Simulation summary

YScCu2 in P4/mmm / r²SCAN / wavelength of the dip in reflectivity 420 nm / reflectance at the local minimum of the reflection spectrum 30 %
CaCuAl$_2$ in Cmcm / r²SCAN / wavelength of the dip in reflectivity 670 nm / reflectance at the local minimum of the reflection spectrum 52 %
Sr$_2$PdAuN in P4/mmm / r²SCAN / wavelength of the dip in reflectivity 510 nm / reflectance at the local minimum of the reflection spectrum 34 %
ZrNiIr in P6$_3$/mmc / r²SCAN / wavelength of the dip in reflectivity 460 nm / reflectance at the local minimum of the reflection spectrum 47 %
Ca$_2$Pd$_3$ZnGe$_4$ in P-4m2 / r²SCAN / wavelength of the dip in reflectivity 420 nm / reflectance at the local minimum of the reflection spectrum 30 %
dicobalt boride (Co$_2$B) in I4/mcm / r²SCAN / wavelength of the dip in reflectivity 490 nm / reflectance at the local minimum of the reflection spectrum 49 %
LaSc$_2$Cu$_6$ in P6/mmm / r²SCAN / wavelength of the dip in reflectivity 520 nm / reflectance at the local minimum of the reflection spectrum 40 %
La3Ru2Cu2Ge4 in Immm / r²SCAN / wavelength of the dip in reflectivity 420 nm / reflectance at the local minimum of the reflection spectrum 40 %